DFT results

orthorhombic Ti2NbMoN2 (Imm2) by r²SCAN -> density 6.785 g/cm³, mean distance to the nearest neighbour 2.045 Å, lattice constant a 4.200 Å, lattice constant b 4.257 Å, lattice constant c 8.557 Å, mean distance from the Nb site to its 3 nearest neighbours 2.103 Å
Li2MgCdBiSb (Pmm2) by PBEsol -> volume 25.0 Å³ per atom
V2CP MAX phase by HSE06 -> density of states within about 0.2 eV of the Fermi level 0.285 states/eV per atom
hexagonal Ba2SrBr6 (P-62m) by PBEsol -> formation energy -2.37 eV per atom